EuCmO4 (R-3m) was studied in HSE06, where its computed gap of one spin equals 5.98 eV.

NaHgUBr6 (P-31c, trigonal) was studied in r²SCAN+rVV10, where its energy above hull equals 115 meV/atom, its cohesive energy equals 3.15 eV/atom, its density equals 4.90 g/cm³ and its formation energy with spin-orbit coupling equals -1.291 eV/atom.

TlPdH2F8 (P-1, triclinic) was studied in r²SCAN+rVV10, where its mean electron mass equals 1.10 m_e.

C13H15N3O2S (P-1, triclinic) was studied in r²SCAN+rVV10, where its elastic constant (C44) equals 7.1 GPa, its elastic constant (C55) equals 5.9 GPa, its elastic constant (C66) equals 7.2 GPa, its elastic constant (C14) equals -1.0 GPa, its elastic constant (C15) equals -1.2 GPa and its elastic constant (C16) equals 3.4 GPa.

Sr2Ni2ZrS5 (C2/m, monoclinic) was studied in r2SCAN, where its energy of formation equals -1.6 eV/atom.

Within r2SCAN, Ca3Mg (P6_3/mmc, hexagonal) is found to have a width of hyperbolic range of 0.00 eV and a mean interband ε2 from 800 to 2500 nm of 30.

Within r²SCAN shifted to the HSE06 gap, Mg2GaNbN4 (Pmn2_1, orthorhombic) is found to have a refractive index at long wavelengths of 2.29, an electronic permittivity of 5.24, a refractive index at 589 nm of 2.37, a birefringence at long wavelengths of 0.076, a birefringence at 589 nm of 0.090 and a Abbe number of 23.

NaRuCl5 (C2/c, monoclinic) was studied in r²SCAN+rVV10 shifted to the HSE06 gap, where its refractive index at long wavelengths equals 2.33, its electronic permittivity equals 5.41, its refractive index at 589 nm equals 2.62, its birefringence at long wavelengths equals 0.107, its birefringence at 589 nm equals 0.652 and its onset of direct absorption at 1 per μm equals 1.62 eV.

gamma-sodium molybdate was studied in r2SCAN, where its mean Bader basin volume (Na) equals 9.0 Å³, its mean Bader basin volume (Mo) equals 11.1 Å³ and its mean Bader basin volume (O) equals 18.7 Å³.

Within r2SCAN, WMoMn2P4 (P-6m2, hexagonal) is found to have a states at the Fermi level of 0.43 per eV per atom.

Ba2Ga3Al4Ge (P-4m2) was studied in r2SCAN, where its reflectance (450 nm) equals 62 %, its reflectance (550 nm) equals 60 %, its reflectance (633 nm) equals 57 % and its reflectance (650 nm) equals 56 %.

Within r2SCAN, La2Zn2Ge3 (Cmcm, orthorhombic) is found to have a mean interband ε2 from 800 to 2500 nm of 43.